Calculated properties

Crystal & Space group & Theory & Result \\
\hline
Co1 In3 Sc3 Sn2 & P-62m & r²SCAN & compression modulus 75 GPa \\
O14 Sr5 V3 & P6_3/m & r²SCAN & 3d-projected electron count per V site in the occupied bands 3.0; 2p-projected electron count per O site in the occupied bands 4.9 \\
As2 Rb3 Tl3 & Cmcm & r2SCAN+rVV10 & mean Bader charge on rubidium atoms 0.72 e; mean Bader charge on thallium atoms -0.04 e; mean Bader charge on arsenic atoms -1.02 e \\
La8 Sb5 Sn1 & I-4 & r2SCAN+rVV10 & elastic stiffness C16 0.4 GPa \\
FePd8Al2 & C2/m & r²SCAN & logarithmic volume derivative of the magnetic moment 0.15; bulk modulus 171 GPa \\
ordered Cs0.5K0.5CaAs & P4mm & r2SCAN+rVV10 & in-plane (ab) hole effective mass 2.1 m0; m*h,∥c 0.51 m0 \\
ordered Ba0.5Sr0.5S & R-3m & r2SCAN+rVV10 & Sr quadrupolar coupling constant CQ (absolute value) 7.99 MHz; highest-frequency Sr NQR line 1.33 MHz; electric field gradient Vzz at S -0.096 ×10²¹ V/m²; EFG asymmetry parameter η at the S site 0.00; S quadrupolar coupling constant CQ (absolute value) 0.161 MHz; highest-frequency S NQR line 0.080 MHz \\
Rh3 Ti2 Zn1 & P-3m1 & r²SCAN & plasma frequency ωp 2.59 eV; rms Fermi velocity ⟨v_F²⟩^(1/2) 2.02 ×10⁵ m/s; resistivity–mean free path product (ρλ) 16.4 ×10⁻¹⁶ Ω m²; lowest Drude plasma frequency 2.55 eV; max. plasma freq. 2.60 eV; figure of merit ρλ along the optimal transport axis 15.7 ×10⁻¹⁶ Ω m² \\
Gd2 Mn1 N3 & Immm & r²SCAN & distance between the nearest manganese and nitrogen atoms 1.89 angstrom; distance between the nearest gadolinium and nitrogen atoms 2.35 angstrom \\
Ge1 Mg1 Pt4 Zn2 & P4/mmm & r²SCAN & elastic shear modulus 63.9 GPa; elastic modulus 171 GPa; transverse contraction ratio 0.34; ρ 14.2 g/cm^3; bulk modulus 178 GPa; universal anisotropy index A^U 0.46 \\
PuPt2Si2 & P4/nmm & r²SCAN & 3p-projected electron count per Si site in the occupied bands 2.7; centre of gravity of the occupied Si 3p states with respect to the Fermi energy -4.16 eV \\
NaCl-type indium arsenide & - & r²SCAN & plasma frequency ωp 6.86 eV; rms Fermi velocity ⟨v_F²⟩^(1/2) 8.52 ×10⁵ m/s; resistivity–mean free path product (ρλ) 9.78 ×10⁻¹⁶ Ω m² \\
lithium potassium molybdate & Cc & r²SCAN & 3p-projected electron count per K site in the occupied bands 6.0; occupied K 3p band center relative to the valence band maximum -10.77 eV; 4d-projected electron count per Mo site in the occupied bands 3.4; occupied Mo 4d band center relative to the valence band maximum -3.06 eV; 2p-projected electron count per O site in the occupied bands 4.9; occupied O 2p band center relative to the valence band maximum -1.34 eV \\
Mg4 Ni1 Pt15 & P4/mmm & r²SCAN & net spin moment 0.00 μ_B/atom \\
Cr1 In1 La3 S7 & P1 & r²SCAN & effective density of states at the valence band edge at 300 K 2.1e+20 per cm³; ΔE to next VB (same spin) 1.06 eV; depth of the opposite-spin valence-band top below the VBM 0.02 eV \\
Mo2 V1 W3 & Cmmm & r²SCAN & elastic stiffness C11 459 GPa; elastic stiffness C12 178 GPa; elastic stiffness C13 221 GPa; elastic stiffness C22 501 GPa; elastic stiffness C23 176 GPa; elastic stiffness C33 447 GPa \\